Simulation summary

a-InGaZnO4 model prepared by cooling at 3 K/ps, O atom (bonded to 3 In and 1 Ga at 1.88 to 2.31 Å), sample 5, generated by quenching, no defect introduced by LAK on r2SCAN geometries (remark: such values missed their lab check; a learned potential made the glass) => nuclear quadrupole coupling constant C_Q of ¹⁷O 2.68 MHz